Calculated properties

* NbV2Sn (Ama2, #40): DFT (r2SCAN) plasma frequency 1.88 eV, rms Fermi velocity 1.76 ×10⁵ m/s, resistivity times mean free path 27.0 ×10⁻¹⁶ Ω m², lowest plasma frequency 1.86 eV, highest plasma frequency 1.92 eV, resistivity times mean free path along best axis 26.0 ×10⁻¹⁶ Ω m²
* Ba6PdAg5 (Cmmm, #65): DFT (r2SCAN) plasma frequency 4.03 eV, rms Fermi velocity 4.94 ×10⁵ m/s, resistivity times mean free path 16.2 ×10⁻¹⁶ Ω m², lowest plasma frequency 3.91 eV, highest plasma frequency 4.17 eV, resistivity times mean free path along best axis 15.1 ×10⁻¹⁶ Ω m²
* GaSn4Se6 (Cc): r²SCAN+rVV10 plasma frequency 1.75 eV, rms Fermi velocity 5.04 ×10⁵ m/s, resistivity times mean free path 82.9 ×10⁻¹⁶ Ω m², lowest plasma frequency 0.37 eV, highest plasma frequency 2.63 eV, resistivity times mean free path along best axis 37.0 ×10⁻¹⁶ Ω m²
* SmNi2Si2 (I4/mmm, #139): DFT (r2SCAN) plasma frequency 4.99 eV, rms Fermi velocity 4.83 ×10⁵ m/s, resistivity times mean free path 10.6 ×10⁻¹⁶ Ω m², lowest plasma frequency 4.54 eV, highest plasma frequency 5.77 eV, resistivity times mean free path along best axis 8.79 ×10⁻¹⁶ Ω m²